Calculated properties

## reaction SiF* → F* + Si* on Si-terminated tetragonal WSi2(112) precovered with 4.8 Cl per nm², in-plane cell area 1.24 nm²
rev-vdW-DF2 results
TS F···Si distance (bond cleavage): 1.99 Å
ν_imag of the transition state (magnitude, slab frozen): 118 cm-1
net QTAIM charge on the adsorbate in the transition state: -0.58 e
ΔZPE‡ (forward): -0.03 eV

## elementary step SiCl3F* → SiCl3* + F* on the Si-terminated ZrSi2(021) surface, axes c < a < b
rev-vdW-DF2 results
remark: a lower path, on which other bonds change too, may exist; DFT didn't follow the whole path
TS F···Si distance (bond cleavage): 2.07 Å
ν_imag of the transition state (magnitude, slab frozen): 111 cm-1
net QTAIM charge on the adsorbate in the transition state: -0.92 e
ΔZPE‡ (forward): -0.05 eV